Simulation summary

Task: estimate the PBE+D3(BJ) result for orthorhombic Ag3 Zn1 (space group Imm2) (remark: doubtful: it includes the strain energy of another functional's geometry).
Answer: energy of mixing from Zn and Ag in the P63/mmc structure -32.27 meV/atom